Computed values

crystal & space group & case & theory & result \\
\hline
Ba6Bi3Se2 & I4/mmm & - & GGA-PBEsol & density of states within about 0.4 eV of the Fermi energy 0.315 states/eV per atom \\
Ta8Nb3 & #12 & -2% (001) biaxial strain & r²SCAN & density of states within about 0.4 eV of the Fermi energy 1.275 states/eV per atom; E_strained − E_unstrained 12.53 meV per atom; mean biaxial stress (tension positive) -5.514 GPa \\